Crystal  Space group  System  Functional  DOS within ~0.2 eV of EF [states/eV per atom]
beta-brass (CuZn)  Pm-3m  (110) surface, 18.8 Å film  GGA-PBE  0.279
delta′-Ti2N  I41/amd, No. 141  (1 1 0) surface, 4.4 Å thick layer  GGA-PBE  1.230